{"compound": "α-cristobalite SiO₂(101) surface with 4.9 single silanol groups per nm²", "system": "band of the O-H stretch of hydrogen-bonded OH bonded to Si (one mode per cell) at the reacting site after the step O-HfCl3* + O → O-HfOCl2* + Cl (earlier: HfCl4 binds at O-H and loses Cl as HCl), cell area 1.6 nm²", "method": "r2SCAN+rVV10", "remark": "such values missed their lab check in r2SCAN+rVV10; the product may have lower forms", "harmonic wavenumber [cm-1]": 3373, "harmonic wavenumber with D in place of H [cm-1]": 2465}
{"compound": "TiN(111):O (full layer at next-N sites) with H on 1 in 3 O", "system": "band of the antisymmetric Ti-O stretch of OH bonded to three Ti (mixed with the antisymmetric Ti-O stretch of O bonded to Mo and three Ti; 5 modes per cell) at the reacting site after the step O-H* + MoO2Cl2 → O-MoO2Cl* + HCl, cell area 0.9 nm²", "method": "r2SCAN+rVV10", "remark": "such values missed their lab check in r2SCAN+rVV10; an idealized termination; the product may have lower forms; less sure, as it couples to atoms that were held", "harmonic wavenumber (intensity-weighted mean) [cm-1]": 362, "harmonic wavenumber with D in place of H [cm-1]": 351}